A potassium substitutional on gallium in corundum-type gallium(III) oxide was studied in DD-RSH-CAM, where its r_min(K–O), charge state q = -2 equals 2.23 Å and its distance of the K atom from the lattice site, charge -2 equals 0.40 Å.

Interstitial K in HfZrO4 [P-1] (an ordered alloy) was studied in DFT-HSE06 (remark: this charge state isn't settled), where its r_min(K–O), charge state q = -1 equals 2.26 Å and its r_min(K–O), charge state q = -2 equals 2.27 Å.